Simulation summary

clean Pt(111), surface Pt atom (bonded to 9 Pt, and to Cl of the adsorbate; 0.1 Å above the adsorbate-free surface's top heavy atom; one of 2 alike) beside intact adsorbed HfCl4, coverage 0.94 × 10¹⁴ cm⁻² by RPBE ΔSCF on r2SCAN+rVV10 geometries (remark: its lab check passed, but had no case like this) -> Pt 4f7/2 BE (vs. E_F, one-point calibration to experiment) 71.06 eV, binding energy offset of the platinum 4f7/2 photoemission peak from the substrate's own peak 0.00 eV
(101)-oriented alpha-cristobalite SiO2 with 4.9 Q3 Si-OH surface sites per nm², band of the symmetric Sn-N stretch of N bonded to two C and Sn (mixed with the skeletal bend at N bonded to two C and Sn; one mode per cell) at the reacting site after the step O-SiMe3* + Sn(NMe2)4 → O-Sn(NMe2)3* + SiMe3(NMe2) (earlier: SiMe3(NMe2) binds at O-H and loses NMe2 as HNMe2), A_cell = 1.6 nm² by PBEsol (remark: not checked against measurements; the product may have lower forms; rough, from few k-points) -> integrated IR absorption intensity per cell, summed over both in-plane polarisations 19 km/mol
vacant O site near the interface of SiO2 on the (001) surface of Si0.75Ge0.25 strained to Si, 2.0 Å into the amorphous SiO2 from interface 1, total charge 0, reaction: Si-Si + NH3 → Si-NH2 + H-Si by HSE06 + transition-state theory with a kT/h prefactor (remark: one path at one site in one model; an end point may not be fully relaxed; more than one step, with one saddle converged; not checked against measurements) -> log10 of the ZPE-corrected forward rate constant in s⁻¹ at 125 °C 2.6, log10 of the ZPE-corrected forward rate constant in s⁻¹ at 400 °C 7.1
C interstitial near the nitrided SiO2/4H-SiC interface on the polar faces, 0.6 Å into the amorphous SiO2 from interface 2, the C face, (000-1), of 4H-SiC against nitrided SiO2, bonded to 1 C + 1 O at charge +2, bonded to 1 C + 1 O + 1 Si at charge -2 by HSE06 (remark: one site in one model; one charge is only metastable; includes a wider rearrangement of the stack; the defect moves or rebonds away from this site; this method missed its lab check) -> trap energy E_T − E_V for the -1/-2 transition, with respect to the a-SiO2 valence band 6.53 eV, E_C − E_t (-1/-2, a-SiO2) 0.95 eV
indium nitride, Si_In, q = +1, defect density 1×10²⁰ cm⁻³, without phonon-carrier scattering, orientational average by PBEsol (partly with r2SCAN force constants) + T-matrix and Boltzmann transport (remark: the same calculation in r2SCAN missed its lab check on dopants that give free carriers; the host's gap nearly or wholly closes in this functional) -> LTC at 300 K with the defect modelled solely by its mass difference ΔM 69.1 W m-1 K-1
wurtzite AlN [P63mc], Be on Al's site next to Sc on Al's site, charge +1, spin 1, about C1 symmetry, nucleus: Sc with 4 N at 2.02 to 2.14 Å, part of the defect, 3.77 Å from the atom with the most spin by HSE06 (remark: not checked against measurements) -> e²qQ/h of ⁴⁵Sc -19.1 MHz, asymmetry of the EFG tensor 0.49
Ru(0001), with a full layer of H in fcc hollows, C atom (in C12H31MoN4, which has no bond to the surface; bonded to N and 3 C; one of 2 alike) of reacted Mo(NtBu)2(NMe2)2 (turned into C12H31MoN4 (with H from the slab, with no bond to the surface)), coverage 0.63 per nm² by r2SCAN on r2SCAN+rVV10 geometries (remark: other products may be lower) -> C Bader charge (ground state) 0.42 e, initial-state C 1s CLS range over like atoms (max − min) 0.33 eV
hydroxylated monoclinic HfO2(-111) surface (2.3 terminal OH/nm², 2.3 bridging OH/nm²), surface O atom (bonded to Hf, and to Zr of the adsorbate; 0.3 Å above the adsorbate-free surface's top heavy atom) beside the adsorbed product of the step O-H* + O-Zr(NMe2)3* → (O)2Zr(NMe2)2* + HNMe2 (earlier: Zr(NMe2)4 binds at O-H and loses NMe2 as HNMe2), coverage 0.76 × 10¹⁴ cm⁻² by PBEsol ΔSCF on r2SCAN+rVV10 geometries (remark: its lab check passed, but had no case like this; the product may have lower forms) -> O 1s core-level binding energy (CLBE, from the surface's pre-adsorption vacuum level, aligned to one measured peak) 534.21 eV, binding energy offset of the oxygen 1s photoemission peak from the substrate's own peak -1.14 eV